DFT results

We ran r²SCAN on the neutral V(Si) defect in ordered Sn0.5Si0.5C [P-4m2] (32-atom cell) and found that its mean radial displacement of the defect's first coordination shell (positive outward) is 0.417 angstrom and its maximum host-atom displacement Δr_max is 0.418 angstrom.
When a neutral Sc vacancy in ScNi2 [Fd-3m] (24-atom cell) is calculated with r²SCAN, the mean radial displacement of the defect's first coordination shell (positive outward) is -0.059 angstrom and the maximum host-atom displacement Δr_max is 0.485 angstrom.
We ran GGA-PBEsol on the neutral V(Os) defect in cubic K2OsBr6 (36-atom cell) and found that its mean radial displacement of the defect's first coordination shell (positive outward) is 0.213 angstrom and its maximum host-atom displacement Δr_max is 0.427 angstrom.
We ran rVV10 on the neutral Pb(Sn) defect in PbSnSe2Te [R3m] (35-atom cell) and found that its mean radial displacement of the defect's first coordination shell (positive outward) is 0.131 angstrom and its maximum host-atom displacement Δr_max is 0.171 angstrom.
We ran GGA-PBEsol on the neutral Mg(Ca) defect in CaMgSi [Pnma] (24-atom cell) and found that its mean radial displacement of the defect's first coordination shell (positive outward) is -0.033 angstrom and its maximum host-atom displacement Δr_max is 0.069 angstrom.
We ran PBE+D3(BJ) on the neutral Te(Sb) defect (site 2 of 3) in ScSb3Se2Te4 [Cm] (30-atom cell) and found that its mean radial displacement of the defect's first coordination shell (positive outward) is 0.013 angstrom and its maximum host-atom displacement Δr_max is 0.036 angstrom.
We ran GGA-PBEsol on the neutral V(Y) defect in YTaW4 [F-43m] (24-atom cell) and found that its mean radial displacement of the defect's first coordination shell (positive outward) is -0.036 angstrom and its maximum host-atom displacement Δr_max is 0.040 angstrom.
When the neutral V(Si) defect (site 2 of 4) in RuNiSi [Pm] (24-atom cell) is calculated with GGA-PBEsol, the mean radial displacement of the defect's first coordination shell (positive outward) is -0.032 angstrom and the maximum host-atom displacement Δr_max is 0.152 angstrom.